Calculated properties

formula; symmetry; system; method; result
RuCo7Ni4; P3m1; -; r2SCAN; "density of electronic states g(E) within roughly 0.4 eV on either side of the Fermi level 0.899 states/eV per atom; spin polarization P close to the Fermi level -54.71 %; largest local magnetic moment (spin contribution) 1.942 Bohr magnetons"
PtVMoSe6; -; sheet; r2SCAN; density of electronic states g(E) within roughly 0.4 eV on either side of the Fermi level 0.525 states/eV per atom
Zr₆VSb₂; P31m; -; HSE06; density of electronic states g(E) within roughly 0.4 eV on either side of the Fermi level 0.633 states/eV per atom
Pd8Cd5Au3Bi2; Cm; -; PBEsol; "density of electronic states g(E) within roughly 0.4 eV on either side of the Fermi level 0.412 states/eV per atom; E_mix (ref. Pd₄Au₄Bi and Pd₄Cd₄Bi, both I4/mmm) -32.97 meV atom⁻¹"
MgHfNiCu; F4̄3m; copper-site cadmium, 1 in every 8 substituted; PBEsol; density of electronic states g(E) within roughly 0.4 eV on either side of the Fermi level 0.647 states/eV per atom
In₃AsSb₂; P1; indium-site gallium (next to 3 As, 2 In and 1 Sb), 1 in every 18 substituted; PBEsol; density of electronic states g(E) within roughly 0.4 eV on either side of the Fermi level 0.357 states/eV per atom
Y₄AlS₃; Cmmm; neutral vacancy on the aluminum sublattice, supercell of 32 atoms; r2SCAN; density of electronic states g(E) within roughly 0.4 eV on either side of the Fermi level 0.391 states/eV per atom
Y3Si4; Cmcm; Ga substituting for Si (next to 3 Si and 6 Y), 12.5% Ga; HSE12; density of electronic states g(E) within roughly 0.4 eV on either side of the Fermi level 0.324 states/eV per atom
cubic Ti₂C; -; titanium-site barium, Ba doping level: 3.12%; PBEsol; density of electronic states g(E) within roughly 0.4 eV on either side of the Fermi level 0.564 states/eV per atom
ScZr₃Zn₈; P3m1; zirconium-site magnesium (next to 12 Zn and 4 Zr), 1 in every 9 substituted; PBEsol; density of electronic states g(E) within roughly 0.4 eV on either side of the Fermi level 0.843 states/eV per atom
VMo8; I4/mmm; -; PBEsol; density of electronic states g(E) within roughly 0.4 eV on either side of the Fermi level 0.628 states/eV per atom
Rh₃In; I4/mmm; -; r2SCAN; density of electronic states g(E) within roughly 0.4 eV on either side of the Fermi level 0.975 states/eV per atom
Mo₂V₂S₃Se₅; Pm; vanadium-site bismuth (site 2 of 2), 1 in every 4 substituted; r²SCAN+D3(BJ); "density of electronic states g(E) within roughly 0.4 eV on either side of the Fermi level 0.369 states/eV per atom; spin polarization P close to the Fermi level -5.81 %; largest local magnetic moment (spin contribution) 1.066 Bohr magnetons"
Pd₂AgZn; Fm3̄m; neutral vacancy on the zinc sublattice, supercell of 32 atoms; r²SCAN+SOC; density of electronic states g(E) within roughly 0.4 eV on either side of the Fermi level 0.213 states/eV per atom
PtNiCu₂; P4/mmm; neutral vacancy on the nickel sublattice, supercell of 32 atoms; r2SCAN; "density of electronic states g(E) within roughly 0.4 eV on either side of the Fermi level 0.951 states/eV per atom; spin polarization P close to the Fermi level -34.16 %; total magnetic moment per cell 4.691 Bohr magnetons; largest local magnetic moment (spin contribution) 0.773 Bohr magnetons"
PdAgCu₄Sn₂; Pm; neutral palladium-on-silver antisite, supercell of 32 atoms; PBEsol; density of electronic states g(E) within roughly 0.4 eV on either side of the Fermi level 0.322 states/eV per atom
Mg2LaAg; F-43m; Sr substituting for La, 1 in 8; r2SCAN; density of electronic states g(E) within roughly 0.4 eV on either side of the Fermi level 0.606 states/eV per atom
Pt2NiZn; I4/mmm; -; PBEsol; "density of electronic states g(E) within roughly 0.4 eV on either side of the Fermi level 0.920 states/eV per atom; spin polarization P close to the Fermi level -37.18 %; largest local magnetic moment (spin contribution) 0.653 Bohr magnetons"
TiCrN; P4/nmm; neutral vacancy on the nitrogen sublattice, supercell of 24 atoms; r²SCAN-L; density of electronic states g(E) within roughly 0.4 eV on either side of the Fermi level 0.565 states/eV per atom
HfTi3C2N2; P4/mmm; -; PBEsol; density of electronic states g(E) within roughly 0.4 eV on either side of the Fermi level 0.308 states/eV per atom
Ba2Sb2O7; Cmcm; -; AM05; density of electronic states g(E) within roughly 0.4 eV on either side of the Fermi level 0.317 states/eV per atom
Rh3Ga4; R-3m; -; OFR2; density of electronic states g(E) within roughly 0.4 eV on either side of the Fermi level 0.438 states/eV per atom
Ta₅Mo₃; I4mm; -; PBEsol; density of electronic states g(E) within roughly 0.4 eV on either side of the Fermi level 0.870 states/eV per atom
TiSn₂PtSe₈; P1; neutral vacancy on the tin sublattice (site 2 of 2), supercell of 24 atoms; HISS; density of electronic states g(E) within roughly 0.4 eV on either side of the Fermi level 0.065 states/eV per atom